With r2SCAN+rVV10, we obtain for RbIBr2 (space group P63/mmc) an electron density of states mass of 1.1 m_e, an effective density of conduction states at 300 K of 3e+19 per cm³, a distance to the next conduction band of 0.38 eV, a hole mass of 3.0 m_e, a hole density of states mass of 5.4 m_e and an effective density of valence states at 300 K of 3.1e+20 per cm³.
With r²SCAN, we obtain for Yb2Te4O11 (space group C2/c, No. 15) an electron density of states mass of 26 m_e, an effective density of conduction states at 300 K of 3.3e+21 per cm³, a distance to the next conduction band of its spin of 0.00 eV, a distance to the conduction bottom of the other spin of 3.18 eV, a hole mass of 3.1 m_e and a hole density of states mass of 2.3 m_e.
Calculations on BaIn2P2 (space group P63/mmc, No. 194) with r2SCAN+rVV10 yield an electron density of states mass of 0.64 m_e, an effective density of conduction states at 300 K of 1.3e+19 per cm³, a distance to the next conduction band of 0.00 eV, a hole mass of 0.17 m_e, a hole density of states mass of 0.23 m_e and an effective density of valence states at 300 K of 2.8e+18 per cm³.
Calculations on Tl2BaNbCl8 (space group P2/m) with r2SCAN+rVV10 yield an electron density of states mass of 2.9 m_e, an effective density of conduction states at 300 K of 1.3e+20 per cm³, a distance to the next conduction band of its spin of 0.11 eV, a hole mass of 36 m_e, a hole density of states mass of 14 m_e and an effective density of valence states at 300 K of 1.3e+21 per cm³.
Calculations on Rb4B9Se9 (space group P-1, No. 2) with r²SCAN yield an electron density of states mass of 1.1 m_e, an effective density of conduction states at 300 K of 2.8e+19 per cm³, a distance to the next conduction band of 0.19 eV, a hole mass of 1.8 m_e, a hole density of states mass of 1.8 m_e and an effective density of valence states at 300 K of 6.3e+19 per cm³.
Calculations on Na2Al2TeS3 (space group C2) with r2SCAN+rVV10 yield an electron density of states mass of 0.34 m_e, an effective density of conduction states at 300 K of 4.9e+18 per cm³, a distance to the next conduction band of 0.30 eV, a hole mass of 2.2 m_e, a hole density of states mass of 4.6 m_e and an effective density of valence states at 300 K of 2.5e+20 per cm³.
With r²SCAN, we obtain for Tl2PbTa2O7 (space group I4/mmm, No. 139) an electron density of states mass of 1.8 m_e, an effective density of conduction states at 300 K of 5.9e+19 per cm³, a distance to the next conduction band of 0.00 eV, a hole mass of 0.97 m_e, a hole density of states mass of 3.0 m_e and an effective density of valence states at 300 K of 1.3e+20 per cm³.
Calculations on Sr2HoCu2GaO7 (space group Ima2, No. 46) with r²SCAN yield an electron density of states mass of 2.1 m_e, an effective density of conduction states at 300 K of 7.7e+19 per cm³, a distance to the next conduction band of its spin of 0.00 eV, a hole mass of 0.58 m_e, a hole density of states mass of 2.3 m_e and an effective density of valence states at 300 K of 8.7e+19 per cm³.
Calculations on CoGa2TeO8 (space group Cmmm, No. 65) with r2SCAN+U yield an electron density of states mass of 11 m_e, an effective density of conduction states at 300 K of 9.7e+20 per cm³, a distance to the next conduction band of its spin of 0.17 eV, a hole mass of 1.7 m_e, a hole density of states mass of 1.7 m_e and an effective density of valence states at 300 K of 5.4e+19 per cm³.
Calculations on CaIrF6 (space group C2/m) with r2SCAN+rVV10 yield an electron density of states mass of 30 m_e, an effective density of conduction states at 300 K of 4.2e+21 per cm³, a distance to the next conduction band of its spin of 2.44 eV, a hole mass of 35 m_e, a hole mass within layers of 26 m_e and a hole density of states mass of 21 m_e.
With r²SCAN, we obtain for KAcPdO3 (space group C2/m) an electron density of states mass of 1.7 m_e, an effective density of conduction states at 300 K of 5.8e+19 per cm³, a distance to the next conduction band of 0.10 eV, a hole mass of 3.4 m_e, a hole density of states mass of 6.6 m_e and an effective density of valence states at 300 K of 4.2e+20 per cm³.
Calculations on C14H15NO5S (space group Cc, No. 9) with r2SCAN+rVV10 yield an electron density of states mass of 14 m_e, an effective density of conduction states at 300 K of 1.3e+21 per cm³, a distance to the next conduction band of 0.00 eV, a hole mass of 4.4 m_e, a hole density of states mass of 6.8 m_e and an effective density of valence states at 300 K of 4.4e+20 per cm³.
With r²SCAN, we obtain for Cs2LiCr(CN)6 (space group P21/c) an electron density of states mass of 4.9 m_e, an effective density of conduction states at 300 K of 2.8e+20 per cm³, a distance to the next conduction band of its spin of 0.02 eV, a hole mass of 10 m_e, a hole density of states mass of 7.7 m_e and an effective density of valence states at 300 K of 5.4e+20 per cm³.
With r2SCAN+rVV10, we obtain for C13H11BrO2 (space group P21, No. 4) an electron density of states mass of 7.9 m_e, an effective density of conduction states at 300 K of 5.6e+20 per cm³, a distance to the next conduction band of 0.00 eV, a hole mass of 7.9 m_e, a hole density of states mass of 5.6 m_e and an effective density of valence states at 300 K of 3.4e+20 per cm³.
Calculations on Mg2WMoO6 (space group P21/c, No. 14) with r2SCAN+U yield an electron density of states mass of 1.0 m_e, an effective density of conduction states at 300 K of 2.7e+19 per cm³, a distance to the next conduction band of its spin of 0.26 eV, a distance to the conduction bottom of the other spin of 0.36 eV, a hole mass of 4.9 m_e and a hole density of states mass of 3.7 m_e.
Calculations on Tl3NiMn2F9 (space group P-3m1, No. 164) with r2SCAN+U yield an electron density of states mass of 1.5 m_e, an effective density of conduction states at 300 K of 4.6e+19 per cm³, a distance to the next conduction band of its spin of 0.50 eV, a hole mass of 22 m_e, a hole density of states mass of 29 m_e and an effective density of valence states at 300 K of 3.9e+21 per cm³.
Calculations on BaAu2GeSe2S2 (space group C2, No. 5) with r2SCAN+rVV10 yield an electron density of states mass of 0.57 m_e, an effective density of conduction states at 300 K of 1.1e+19 per cm³, a distance to the next conduction band of 1.47 eV, a hole mass of 0.49 m_e, a hole density of states mass of 0.62 m_e and an effective density of valence states at 300 K of 1.2e+19 per cm³.
With r²SCAN, we obtain for CsVO2(NO3)2 (space group P212121, No. 19) an electron density of states mass of 8.1 m_e, an effective density of conduction states at 300 K of 5.8e+20 per cm³, a distance to the next conduction band of 0.00 eV, a hole mass of 31 m_e, a hole density of states mass of 16 m_e and an effective density of valence states at 300 K of 1.6e+21 per cm³.
With r2SCAN+rVV10, we obtain for C13H22B2N2Zn (space group P-1, No. 2) an electron density of states mass of 3.1 m_e, an effective density of conduction states at 300 K of 1.4e+20 per cm³, a distance to the next conduction band of 0.03 eV, a hole mass of 7.7 m_e, a hole density of states mass of 7.1 m_e and an effective density of valence states at 300 K of 4.7e+20 per cm³.
With r2SCAN+rVV10, we obtain for Ga3AsTeSe2 (space group Cm, No. 8) an electron density of states mass of 0.12 m_e, an effective density of conduction states at 300 K of 1e+18 per cm³, a distance to the next conduction band of 1.34 eV, a hole mass of 0.47 m_e, a hole density of states mass of 1.0 m_e and an effective density of valence states at 300 K of 2.5e+19 per cm³.
Calculations on NaBaPS4 (space group P21/m, No. 11) with r2SCAN+rVV10 yield an electron density of states mass of 1.2 m_e, an effective density of conduction states at 300 K of 3.1e+19 per cm³, a distance to the next conduction band of 0.66 eV, a hole mass of 1.1 m_e, a hole density of states mass of 2.7 m_e and an effective density of valence states at 300 K of 1.1e+20 per cm³.
Calculations on MgMn5Ti(PO4)6 (space group P1, No. 1) with r2SCAN+U yield an electron density of states mass of 7.8 m_e, an effective density of conduction states at 300 K of 5.4e+20 per cm³, a distance to the next conduction band of its spin of 0.92 eV, a distance to the conduction bottom of the other spin of 0.53 eV, a hole mass of 13 m_e and a hole density of states mass of 6.5 m_e.
Calculations on Ca2ZrMoO6 (space group P21/c) with r2SCAN+U yield an electron density of states mass of 2.9 m_e, an effective density of conduction states at 300 K of 1.3e+20 per cm³, a distance to the next conduction band of its spin of 0.06 eV, a hole mass of 6.7 m_e, a hole density of states mass of 9.7 m_e and an effective density of valence states at 300 K of 7.6e+20 per cm³.
Calculations on AgInGe2O6 (space group C2/c, No. 15) with r²SCAN yield an electron density of states mass of 0.29 m_e, an effective density of conduction states at 300 K of 3.9e+18 per cm³, a distance to the next conduction band of 3.18 eV, a hole mass of 9.5 m_e, a hole density of states mass of 12 m_e and an effective density of valence states at 300 K of 1e+21 per cm³.